When the (001) surface of NaFeGe2O6 [C2/c] (7.9 Å film) is calculated with MS1 (remark: not the ground state; doubtful: it includes the strain energy of another functional's geometry), the surface formation energy is 1.1 J/m^2.

When a (1 1 0) slab of Ti3IrO [Cmcm] (11.4 Å thick) is calculated with SevenNet-0 (machine-learned potential) (remark: doubtful: the cells may differ in a second way, such as a distortion that only some of them made, so their differences needn't come from the stated change), the surface formation energy is 1.5 J/m^2.

We ran DFT (r2SCAN) on a (11-20) slab of Co2NiCu3 [P3m1] (7.4 Å thick) and found that its surface formation energy is 2.2 J/m^2.

We ran hybrid DFT (HSE06) on a (0 0 1) slab of Ca3Ir2Zn3 [Cmcm] (22.2 Å thick) (remark: doubtful: it includes the strain energy of another functional's geometry) and found that its surface formation energy is 0.8 J/m^2.

When a (1 0 0) slab of Rh4Ni5 [I4/mmm] (11.6 Å thick) is calculated with SevenNet-0 (machine-learned potential), the surface formation energy is 2.3 J/m^2.

We ran DFT (LDA) on a (1 0 1) slab of Sn4SbAs2 [I-42m] (15.7 Å thick) (remark: doubtful: it includes the strain energy of another functional's geometry) and found that its surface formation energy is 0.6 J/m^2.

When a (11-20) slab of TaNb2C2 [R-3m] (4.7 Å thick) is calculated with PET-OMat-S (machine-learned potential), the surface formation energy is 3.0 J/m^2.

We ran PET-MAD-S 1.6 (machine-learned potential) on the (11-20) surface of GeSi8C [R3m] (3.7 Å film) and found that its surface formation energy is 0.9 J/m^2.